First-principles data

Formula; Space group; Case; Functional; Result
Hf2GeN; P63/mmc, no. 194; -; vdW-DF3-opt2; average DOS within approximately ±0.4 eV of the Fermi level 0.391 states/eV per atom
Ti6AlAs2; P31m; neutral As vacancy, 27-atom cell; HISS; average DOS within approximately ±0.4 eV of the Fermi level 0.479 states/eV per atom
Ba5LaO6 (barium lanthanum oxide); C2/m, no. 12; -; v2-sregTM; average DOS within approximately ±0.4 eV of the Fermi level 0.198 states/eV per atom
Cu5Si; Cm; neutral Si-on-Cu antisite (site 3 of 5), 36-atom cell; r2SCAN+D3(BJ); average DOS within approximately ±0.4 eV of the Fermi level 0.272 states/eV per atom
Ti-Nb-Co-Al compound TiNbCo4Al2; P-4m2, no. 115; neutral v_Nb, cell size N_atoms = 32; HSE12s; average DOS within approximately ±0.4 eV of the Fermi level 0.541 states/eV per atom
SrCu2Si2 (strontium copper silicide); I4/mmm, no. 139; Ag_Cu, 1-in-10 replacement; r2SCAN+D3(BJ)-ATM+SOC; average DOS within approximately ±0.4 eV of the Fermi level 0.313 states/eV per atom
Ca-Cu compound Ca3Cu4; R-3, no. 148; Fe_Cu (site 1 of 3), 1-in-16 replacement; HSE; "average DOS within approximately ±0.4 eV of the Fermi level 0.354 states/eV per atom; spin polarization near EF 1.00 %; total magnetic moment per cell 1.987 μB; maximum spin magnetic moment on a single atom 2.939 μB"
In3S4 (indium sulfide); I41/amd, no. 141; Zn_In (6-fold site), 1-in-12 replacement; HSE; average DOS within approximately ±0.4 eV of the Fermi level 0.253 states/eV per atom
Hf-Pd-Ga compound HfPdGa; P-62c, no. 190; Ni_Pd (10-fold site), 1-in-12 replacement; GGA-PBEsol; average DOS within approximately ±0.4 eV of the Fermi level 0.432 states/eV per atom
Ta4GaGeC2; P-6m2, no. 187; Zr_Ta (site 2 of 2), 1-in-16 replacement; r²SCAN; average DOS within approximately ±0.4 eV of the Fermi level 0.389 states/eV per atom
Ga4N2PAs; Pm, no. 6; Zn_Ga (site 1 of 4), 1-in-16 replacement; r2SCAN+SOC; average DOS within approximately ±0.4 eV of the Fermi level 0.118 states/eV per atom
Y-Pt-Ni compound Y3Pt2Ni; P21/m, no. 11; neutral v_Pt (next to 2 Ni and 7 Y), cell size N_atoms = 24; GGA-PBEsol; average DOS within approximately ±0.4 eV of the Fermi level 0.684 states/eV per atom